Calculated properties

At the WC level, RuNiSi [P3m1] shows a DOS within ~0.4 eV of E_F of 0.609 states/eV per atom.
At the DFT-HSE06 level, a (001) film of Ga2Ge4La3 (about 8 Å thick (on the ordered crystal's own axes), with In for the outermost Ga) shows a theoretical bandgap of 0.00 eV.
According to DFT-HSE06, a (001) slab of arsenopyrite-type iridium dinitride (6.9 Å film) (remark: doubtful: the k-mesh, or the interpolation on it, may be too coarse) has an electron work function of 5.29 eV.
According to DFT-PBEsol, a (010) slab of FrPbSb [C2/m] (9.2 Å film) has a DOS within ~0.2 eV of E_F of 0.192 states/eV per atom.